Simulation summary

r2SCAN+rVV10 run on defective monoclinic ZrO2 (P21/c) containing non-charge-compensated O vacancies, 1.56% of O sites, fully relaxed Zr32O63 supercell (remark: not checked against measurements) finished: B_VRH = 159 GPa, G_VRH = 92 GPa
r2SCAN+rVV10 run on Sc,F-codoped monoclinic HfO2 (P21/c) with Sc on 3.12% of cation sites and F on 1.56% of anion sites, σ = 0, single SQS configuration, Hf31ScO63F (remark: not checked against measurements) finished: B_VRH = 194 GPa, G_VRH = 103 GPa
HSE06 run on polar orthorhombic ZrO2 (space group Pca2_1) with 3.12% of the cations replaced by Nb and 1.56% of the anions replaced by N, σ = 0, single SQS configuration, Zr31NbO63N (remark: not checked against measurements) finished: B_VRH = 205 GPa, G_VRH = 108 GPa
LDA run on polar o-ZrO2 co-doped on the cation sublattice with Y (9.38%) and V (9.38%), σ = 0, single SQS configuration, Zr26Y3V3O64 (remark: not checked against measurements; uncertain, as one strain is very soft) finished: B_VRH = 199 GPa, G_VRH = 77 GPa
PBEsol run on polar orthorhombic (Pca21) ZrO2 with Sc on 6.25% of the cation sites and compensating vacancies on 1.56% of the O sites, stress-free, one quasi-random Zr30Sc2O63 cell (remark: not checked against measurements) finished: B_VRH = 205 GPa, G_VRH = 97 GPa
r2SCAN+rVV10 run on Ca/Nb co-substituted Hf0.5Zr0.5O2 (monoclinic, P21/c) with cation fractions of 6.25% and 12.5%, respectively, σ = 0, single SQS configuration, Hf13Zr13Nb4Ca2O64 (remark: not checked against measurements) finished: B_VRH = 173 GPa, G_VRH = 95 GPa
r2SCAN+rVV10 run on tetragonal (P42/nmc) phase of Hf0.25Zr0.75O2 doped with Sr on 3.12% of cation sites, with 1.56% of the O sites vacant for charge compensation, σ = 0, single SQS configuration, Zr24Hf7SrO63 (remark: not checked against measurements; the tetragonal cell is distorted, and is tetragonal only on average) finished: B_VRH = 181 GPa, G_VRH = 50 GPa
r2SCAN+rVV10 run on monoclinic (P21/c) Hf0.5Zr0.5O2 with Ga on 6.25% of the cation sites and compensating vacancies on 1.56% of the O sites, stress-free, one quasi-random Hf15Zr15Ga2O63 cell (remark: not checked against measurements) finished: B_VRH = 181 GPa, G_VRH = 89 GPa